Simulation summary

According to HSE06, Hf2Se3(010) surface [P2_1/m] (film thickness 11.0 Å) (remark: doubtful: it includes the strain energy of another functional's geometry) has a surface energy γ of 0.78 J/m². At the HSE12 level, Sc2BiO2(101) surface [I4/mmm] (film thickness 3.5 Å) shows an E_vac − EF of 3.84 eV. At the PBEsol level, Cu at the Co position in ScCo4Al [F-43m] (1 out of 16) shows a near-Fermi-level density of states (DOS, window half-width ≈ 0.4 eV) of 1.160 states/eV per atom, a spin polarization near the Fermi level of -38.58 % and a largest single-site spin moment (m_max) of 0.938 Bohr magnetons. According to HISS+SOC, a two-dimensional crystal of WMo2S4Te2 [Cm] (thickness of 2 layers) has a calculated lowest direct band-gap energy E_dir of 1.796 eV. According to r²SCAN, CaAgGe2(010) surface [P2_1/m] (film thickness 6.4 Å) (remark: doubtful) has an E_vac − EF of 3.61 eV. According to PBEsol, ZnReF6(11-20) surface [R-3] (film thickness 5.2 Å) has an IP of 5.68 eV. At the HISS level, the (100) surface of CaWO4 (calcium tungsten oxide) [I4_1/amd] (film thickness 7.4 Å) shows a calculated electronic band gap of 6.99 eV. At the HSE06 level, BaGa4O7 [Pmn2_1] (remark: doubtful: it includes the strain energy of another functional's geometry) shows a ΔHf of -2.19 eV/atom. According to r²SCAN, a neutral Rh monovacancy (next to 2 Al and 10 Rh) in Rh7Al [Fm-3m] (32-atom supercell) has a mean outward NN displacement Δr around the defect of -0.018 Å and a largest displacement magnitude among host-lattice atoms of 0.045 Å. At the PBEsol level, N at the O position (site 2 of 2) in a sheet of ScOI (scandium oxyiodide) (1 out of 8) (remark: doubtful) shows an E_vac − EF of 5.94 eV. According to PBEsol+D4, a neutral K monovacancy in RbKNaSb [F-43m] (32-atom supercell) (remark: doubtful: the moment doesn't fit the electron count, so bands are partly filled on this k-mesh) has a net μ_spin per cell of 0.773 Bohr magnetons and a largest single-site spin moment (m_max) of 0.076 Bohr magnetons. At the HSE06+D3(BJ) level, Bi8Se5Cl [Cm] (pair in the close arrangement) (remark: doubtful: it includes the strain energy of another functional's geometry) shows a pair interaction energy (negative = attractive) of -0.053 eV.